Simulation summary

We ran DFT-HSE06 on In2AlP3 (I-4m2) and found that its formation energy is -0.46 eV per atom.